First-principles data

compound; space group; system; theory; result
disodium tetrafluoroberyllate; Ama2; -; HSE06; calculated direct gap Eg^dir 9.12 eV
K2Cd17; R-3m; wavelength: 633, thickness: 10; PBEsol; "b* 1; CIE 1976 a,b chroma 1; solar absorptivity of a planar surface 17 %; daylight transmittance at a film thickness of 10 nm 24 %; hyperbolic window width ΔE 0.00 eV; reflectance difference between polarizations at 633 nm 2 points"
MgAl3Si6; Pmma; -; r²SCAN; calculated band-gap energy 0.0 eV
Gd3BiO3; C2/m; -; r²SCAN; magnetization M 0.0 μB/atom
BiAsO3; P2_1/c; -; HSE06; magnetization M 0.0 μB/atom
Zn3AlPS3; R3m; -; r²SCAN; mean atomic volume 20 A^3/atom
olivine-type Mg2GeS4; -; -; r²SCAN; magnetization M 0.0 μB/atom
Ga2Ge2As; I4_1/amd; -; r²SCAN; mean atomic volume 23 A^3/atom
V2TcC; R-3m; -; r²SCAN; formation energy from the elements -0.4 eV per atom
Sc8O7N; R-3m; -; r²SCAN; bulk modulus B0 193 GPa
In4AsP3; P-43m; temperature: 300, mass of: As, mass: 31.0; Boltzmann equation in r²SCAN+rVV10, with As's mass set to 31; "relative coherence contribution to the lattice thermal conductivity at room temperature (BTE, r2SCAN, one element's mass changed) 0.00 %; four-phonon scattering fraction for heat-carrying modes at room temperature from the Boltzmann transport equation with r2SCAN and an altered atomic mass for one element 34.0 %; mean free path Λ50 at which the normalized cumulative κ_lat reaches 0.5 (r²SCAN BTE, one element's mass modified, T = 300 K) 566.3 nm; lattice thermal conductivity along the a axis at room temperature from the Boltzmann transport equation in r2SCAN with the atomic mass of one element changed 50.00 W/m·K; r2SCAN lattice thermal conductivity κ_lat in the b direction at room temperature from the Boltzmann transport equation with one element's mass altered 50.00 W/m·K; κph ∥ c (300 K, phonon BTE, DFT-r2SCAN, modified mass for one element) 50.00 W/m·K"
perovskite NaSbO3; Pnma; -; r²SCAN; formation energy from the elements -1.7 eV per atom
AgCuHgZnBr6; C2; -; DD-r²SCANH with spin-orbit coupling; calculated band-gap energy 2.7 eV
Au3Sn2Sb; P6_3/mmc; -; r²SCAN+rVV10; "G 21 GPa; Young's modulus 58 GPa"
CaBeBCN; Fmmm; temperature: 300; Boltzmann equation in PET-MAD, on a structure that the potential relaxed and DFT didn't; "average κL at room temperature (MLIP, BTE) 19.07 W/m·K; lattice thermal conductivity (LTC) along the highest-LTC direction, MLFF-based BTE, 300 K 29.17 W/m·K; smallest principal value of the MLIP-based BTE lattice thermal conductivity tensor at room temperature 7.48 W/m·K; max-to-min anisotropy ratio of the phonon thermal conductivity at room temperature from BTE calculations with a machine-learned force field 3.90; average isotopically pure lattice thermal conductivity at room temperature (BTE, machine-learning potential) 19.99 W/m·K; mode-averaged relative phonon linewidth ⟨Γ/ω⟩ (MLFF + BTE, 300 K) 0.91 %"
Zn2InPS2; Cmc2_1; temperature: 300; HSE06; HSE06 lattice thermal conductivity κ_lat in the c direction at room temperature from the phonon Boltzmann equation 23.59 W/m·K